Calculated properties

Crystal; Space group; System; Method; Result
trigonal Y2Au4In3; P-3m1; -; PET-OMat-S (machine-learned potential); "elastic tensor component C44 13.59 GPa; Voigt-Reuss-Hill Poisson ratio ν_VRH 0.391; longitudinal sound speed in the polycrystalline material 2.982 km s⁻¹; isotropic aggregate V_S 1.261 km s⁻¹; Debye temperature from elastic constants 151.1 K"
trigonal Nb2W4C3N3; P3m1; -; PET-OMat-S (machine-learned potential); "elastic tensor component C44 165.8 GPa; Voigt-Reuss-Hill Poisson ratio ν_VRH 0.254; longitudinal sound speed in the polycrystalline material 6.892 km s⁻¹; isotropic aggregate V_S 3.957 km s⁻¹; Debye temperature from elastic constants 592.0 K"
CdGaAsSe; R3m; on the lattice of CdGaSbSe; PET-OMat-S (machine-learned potential); "elastic tensor component C44 21.34 GPa; Voigt-Reuss-Hill Poisson ratio ν_VRH 0.173; longitudinal sound speed in the polycrystalline material 3.504 km s⁻¹; isotropic aggregate V_S 2.204 km s⁻¹; Debye temperature from elastic constants 232.4 K"
In3PAs2; I-4m2; -; GFN1-xTB (tight binding); "elastic tensor component C44 21.49 GPa; Voigt-Reuss-Hill Poisson ratio ν_VRH 0.366; empirically estimated Vickers hardness 2.548 GPa; longitudinal sound speed in the polycrystalline material 3.887 km s⁻¹; isotropic aggregate V_S 1.788 km s⁻¹; Debye temperature from elastic constants 198.6 K"
trigonal FrKNaAuTe2; P3m1; -; PET-MAD-S 1.6 (machine-learned potential); "elastic tensor component C44 9.97 GPa; Voigt-Reuss-Hill Poisson ratio ν_VRH 0.273; longitudinal sound speed in the polycrystalline material 2.560 km s⁻¹; isotropic aggregate V_S 1.430 km s⁻¹; Debye temperature from elastic constants 143.4 K"
rhombohedral NaAg2ScCl6; R3; -; MACE-MPA-0 (machine-learned potential); "elastic tensor component C44 6.88 GPa; Voigt-Reuss-Hill Poisson ratio ν_VRH 0.358; longitudinal sound speed in the polycrystalline material 3.176 km s⁻¹; isotropic aggregate V_S 1.493 km s⁻¹; Debye temperature from elastic constants 171.0 K"
trigonal Pt2Ni3Pb4; P3m1; lattice fixed to that of Pt2Ni3Sn4; MACE-MPA-0 (machine-learned potential); "elastic tensor component C44 55.68 GPa; Voigt-Reuss-Hill Poisson ratio ν_VRH 0.374; longitudinal sound speed in the polycrystalline material 3.852 km s⁻¹; isotropic aggregate V_S 1.726 km s⁻¹; Debye temperature from elastic constants 220.6 K"
tetragonal Al5As4Bi; I-4; -; PET-OMAD-S (machine-learned potential); "elastic tensor component C44 43.12 GPa; Voigt-Reuss-Hill Poisson ratio ν_VRH 0.271; longitudinal sound speed in the polycrystalline material 4.880 km s⁻¹; isotropic aggregate V_S 2.735 km s⁻¹; Debye temperature from elastic constants 312.4 K"
trigonal SrFeCr2O8; P-3m1; -; PET-OMat-S (machine-learned potential); "elastic tensor component C44 24.05 GPa; Voigt-Reuss-Hill Poisson ratio ν_VRH 0.319; longitudinal sound speed in the polycrystalline material 5.175 km s⁻¹; isotropic aggregate V_S 2.670 km s⁻¹; Debye temperature from elastic constants 359.1 K"
tetragonal LiHfRh4Zn2; P4/mmm; -; PET-MAD-S 1.6 (machine-learned potential); "elastic tensor component C44 93.42 GPa; Voigt-Reuss-Hill Poisson ratio ν_VRH 0.284; longitudinal sound speed in the polycrystalline material 5.102 km s⁻¹; isotropic aggregate V_S 2.801 km s⁻¹; Debye temperature from elastic constants 385.5 K"
trigonal Zr2C; P-3m1; -; PET-OMat-S (machine-learned potential); "elastic tensor component C44 19.84 GPa; Voigt-Reuss-Hill Poisson ratio ν_VRH 0.329"
tetragonal Ni5PbGe; P4/mmm; lattice fixed to that of Pt5PbGe; MACE-MPA-0 (machine-learned potential); "elastic tensor component C44 6.71 GPa; Voigt-Reuss-Hill Poisson ratio ν_VRH 0.346; longitudinal sound speed in the polycrystalline material 2.422 km s⁻¹; isotropic aggregate V_S 1.175 km s⁻¹; Debye temperature from elastic constants 152.2 K"